r2SCAN+rVV10 on rev-vdW-DF2 geometries gives an ordered monolayer of the phosphonic acid C6H2F5O3P (R-PO(OH)2 → RPO3H* + H*, R = pentafluorophenyl, H* on a surface anion) on bare (0001)-oriented α-Al₂O₃ substrate (2.56 molecules per nm², 1 per cell) (remark: not checked against measurements; protons moved, so the layer isn't quite the equation's product; includes a rearrangement of the surface) a reaction energy per molecule relative to the uncoated surface and gas-phase molecules (negative = favorable) of -5.00 eV.
optB88-vdW on rev-vdW-DF2 geometries predicts that an ordered monolayer of the thiol C12H26S (R-SH → RS* + H*, R = dodecyl, H* on a surface anion) on bare tetragonal SrTiO3(001), TiO2-ended (4.95 molecules per nm², 3 per cell) (remark: not checked against measurements; protons moved, so the layer isn't quite the equation's product) has a reaction energy per molecule relative to the uncoated surface and gas-phase molecules (negative = favorable) of -2.43 eV.
optB88-vdW on rev-vdW-DF2 geometries predicts that an ordered monolayer of the alkene C13H27N (Ge-H* + R-CH=CH2 → Ge-CH2CH2R*, R = 11-aminoundecyl) on Ge(100)-(2×1), with one H on each dimer atom (3.13 molecules per nm², 1 per cell) (remark: not checked against measurements) has a reaction energy per molecule relative to the uncoated surface and gas-phase molecules (negative = favorable) of -2.79 eV.
r2SCAN+rVV10 on rev-vdW-DF2 geometries gives an ordered monolayer of the phosphonic acid C12H27O3P (R-PO(OH)2 → RPO3H* + ½ H2, R = dodecyl) on bare Nb(110) substrate (4.34 molecules per nm², 1 per cell) (remark: not checked against measurements) a reaction energy per molecule relative to the uncoated surface and gas-phase molecules (negative = favorable) of -4.25 eV and a surface work function prior to functionalisation of 4.68 eV.
rev-vdW-DF2 predicts that an ordered monolayer of the thiol C8H18S (R-SH → RS* + ½ H2, R = octyl) on bare Pd(111) substrate (3.81 molecules per nm², 1 per cell) (remark: not checked against measurements; r2SCAN+rVV10's magnetism here may be an artefact) has a reaction energy per molecule relative to the uncoated surface and gas-phase molecules (negative = favorable) of -2.27 eV, an energy change per unit area on reaction of the gas with the uncoated surface (negative if energy is released) of -8.7 eV/nm² and a surface work function prior to functionalisation of 5.62 eV.
BEEF-vdW on rev-vdW-DF2 geometries gives an ordered monolayer of the carboxylic acid C7HF5O2 (R-COOH → RCOO* + H*, R = pentafluorophenyl, H* on a surface anion) on clean wurtzite ZnO(10-10) (3.98 molecules per nm², 2 per cell) (remark: not checked against measurements) a reaction energy per molecule relative to the uncoated surface and gas-phase molecules (negative = favorable) of -2.41 eV.
r2SCAN+rVV10 on rev-vdW-DF2 geometries predicts that an ordered monolayer of the phosphonic acid C6H6F9O3P (R-PO(OH)2 → RPO3H* + ½ H2, R = 1H,1H,2H,2H-perfluorohexyl) on bare Ta(110) substrate (3.26 molecules per nm², 1 per cell) (remark: not checked against measurements) has a reaction energy per molecule relative to the uncoated surface and gas-phase molecules (negative = favorable) of -3.89 eV and a surface work function prior to functionalisation of 4.99 eV.
BEEF-vdW on rev-vdW-DF2 geometries gives an ordered monolayer of the phosphonic acid C11H26NO3P (R-PO(OH)2 → RPO3H* + H*, R = 11-aminoundecyl, H* on a surface anion) on adsorbate-free AlN(10-10) (2.59 molecules per nm², 2 per cell) (remark: not checked against measurements; protons moved, so the layer isn't quite the equation's product) a reaction energy per molecule relative to the uncoated surface and gas-phase molecules (negative = favorable) of -6.89 eV.